Calculations on SnSi2O6 (C2) (-1.5% biaxial strain in the (001) plane) with DFT-PBEsol yield a lattice parameter along the a axis of 9.062 angstrom, a b lattice parameter of 4.796 angstrom, a c of 5.721 angstrom, a theoretical density of 3.619 g/cc, an average nearest-neighbor distance ⟨d$_{NN}$⟩ of 1.662 angstrom and a shortest center-to-vertex distance in the Si coordination polyhedron of 1.623 angstrom.

Calculations on SiSn (Pmma) with GFN1-xTB (tight binding) yield a lowest optical-branch frequency at the BZ center (negative for an imaginary mode) of 14.14 cm⁻¹.